First-principles data

| compound | symmetry | theory | remark | formation enthalpy [eV atom⁻¹] |
|---|---|---|---|---|
| MnRh6Cd3In2 | Cmmm | BEEF-vdW | doubtful: it includes the strain energy of another functional's geometry | -0.21 |
| In3P2O8 | I-43d | r2SCAN+D3(BJ)-ATM | - | -2.11 |